* CaAgPO4 in Cmcm, #63, (010) slab, top layer half a plane of O, then Ag, from the bulk band edges: DFT (r2SCAN) ionisation energy 6.5 eV
* Sr5Co2N4 in P4/ncc, #130, (100) slab, top layer half a plane of Sr, then SrN, from the bulk band edges: hybrid DFT (HSE06) ionisation energy 3.5 eV
* AgZn2GaSe4 in I-42m, #121, (101) slab, top layer half a plane of Ag, then Se, from the bulk band edges: hybrid DFT (HSE06) ionisation energy 6.0 eV
* Cs2Na3TlO4 in P21/c, #14, (001) slab, top layer Na, then Na and O, from the bulk band edges: hybrid DFT (HSE06) ionisation energy 4.0 eV